First-principles data

compound, space group, case, method, remark, E_surf [J/m²]
Hf₃W₅Se₁₀Cl₆F₆, Amm2, (140) face, r2SCAN+rVV10, perhaps lowered by a distortion, 1.04